{"formula": "ZrNiIn", "sg": "#51", "xc": "DFT-r2SCAN", "states at the Fermi level per eV per atom of its element (Zr 4d)": 0.56, "states at the Fermi level per eV per atom of its element (Ni 3d)": 0.29, "states at the Fermi level per eV per atom of its element (In 5s)": 0.012, "states at the Fermi level per eV per atom of its element (In 5p)": 0.14}
{"formula": "Ti2CuSi2", "sg": "#12", "xc": "DFT-r2SCAN", "states at the Fermi level per eV per atom of its element (Ti 3d)": 1.01, "states at the Fermi level per eV per atom of its element (Cu 3d)": 0.11, "states at the Fermi level per eV per atom of its element (Si 3p)": 0.11}